Computed values

Formula; Case; Theory; d_min(H···O) for O-H···O hydrogen bonds donated by the surface [Å]; Maximum adsorption-induced O–H bond length change [Å]; Maximum adsorption-induced C–O bond length change [Å]; Maximum adsorption-induced C–H bond length change [Å]
MeOH adsorbed on α-quartz SiO2(10-10) with 7.6 vicinal silanols per nm²; 0.76 intact molecules per nm²; r2SCAN+rVV10; 1.51; 0.017; 0.010; -0.003